Computed values

DFT (PBEsol) run on (101) surface of α-cristobalite SiO2 with 4.9 Q³ silanols/nm², band of the Si-O stretch of O bonded to Hf and Si (mixed with the Hf-O stretch of O bonded to Hf and Si; one mode per cell) at the reacting site before the step O-HfCl3* + O → O-HfOCl2* + Cl (earlier: HfCl4 binds at O-H and loses Cl as HCl), supercell cross-section 1.6 nm² (remark: such values missed their lab check in r2SCAN+rVV10) finished: harmonic wavenumber = 1009 cm-1